r²SCAN+rVV10 run on tetragonal K2SnCl6 [P4/mnc] finished: mean net atomic charge of K from Bader analysis = 0.89 e, mean net atomic charge of Sn from Bader analysis = 2.13 e, mean net atomic charge of Cl from Bader analysis = -0.65 e
r2SCAN run on Fe3 Pd12 Zn1 [P4/mmm, no. 123] finished: mean net atomic charge of Fe from Bader analysis = 0.85 e, mean net atomic charge of Pd from Bader analysis = -0.26 e, mean net atomic charge of Zn from Bader analysis = 0.55 e
r2SCAN run on Ni1 Si2 [Cmce, no. 64] finished: mean net atomic charge of Ni from Bader analysis = -0.79 e, mean net atomic charge of Si from Bader analysis = 0.40 e
r2SCAN run on Am1 Pd2 [Fd-3m, no. 227] finished: mean net atomic charge of Am from Bader analysis = 1.14 e, mean net atomic charge of Pd from Bader analysis = -0.57 e
r2SCAN run on In1 Rh5 Sc4 [P4/mmm, no. 123] finished: mean net atomic charge of Sc from Bader analysis = 1.58 e, mean net atomic charge of Rh from Bader analysis = -1.37 e, mean net atomic charge of In from Bader analysis = 0.56 e
r2SCAN run on Cd1 Lu2 Rh3 [P-3m1, no. 164] finished: mean net atomic charge of Lu from Bader analysis = 1.57 e, mean net atomic charge of Rh from Bader analysis = -1.09 e, mean net atomic charge of Cd from Bader analysis = 0.13 e
r2SCAN run on B1 C1 Co1 Pu1 [P4/nmm, no. 129] finished: mean net atomic charge of Pu from Bader analysis = 1.73 e, mean net atomic charge of Co from Bader analysis = -0.10 e, mean net atomic charge of B from Bader analysis = 0.29 e, mean net atomic charge of C from Bader analysis = -1.91 e
r²SCAN+rVV10 run on In2 Sn1 Te4 [P-42m, no. 111] finished: mean net atomic charge of In from Bader analysis = 0.82 e, mean net atomic charge of Sn from Bader analysis = 0.66 e, mean net atomic charge of Te from Bader analysis = -0.57 e
r2SCAN run on Ba2 Bi1 Sn6 [P-3m1, no. 164] finished: mean net atomic charge of Ba from Bader analysis = 1.24 e, mean net atomic charge of Sn from Bader analysis = -0.38 e, mean net atomic charge of Bi from Bader analysis = -0.19 e
r2SCAN run on Cs3 Eu1 F6 [R-3m, no. 166] finished: mean net atomic charge of Cs from Bader analysis = 0.92 e, mean net atomic charge of Eu from Bader analysis = 2.24 e, mean net atomic charge of F from Bader analysis = -0.83 e
r2SCAN run on Dy1 O4 Ta1 [P2/c, no. 13] finished: mean net atomic charge of Dy from Bader analysis = 2.26 e, mean net atomic charge of Ta from Bader analysis = 2.97 e, mean net atomic charge of O from Bader analysis = -1.31 e
r2SCAN run on Cu1 Fe1 La2 Mg4 [Amm2, no. 38] finished: mean net atomic charge of La from Bader analysis = 0.98 e, mean net atomic charge of Mg from Bader analysis = 0.90 e, mean net atomic charge of Fe from Bader analysis = -2.98 e, mean net atomic charge of Cu from Bader analysis = -2.59 e